{"compound": "cubic dimanganese arsenide", "space_group": "F-43m", "method": "mBEEF", "density of states within about 0.2 eV of the Fermi level [states/eV per atom]": 0.789, "mean Fermi velocity [10⁵ m/s]": 2.689, "spin polarisation near the Fermi level [%]": -13.92, "largest spin moment on one atom [μB]": 2.753, "experiment": "Mn2As (phase not stated): ordered moment 3.5 μB (for Mn, site II, neutron diffraction)"}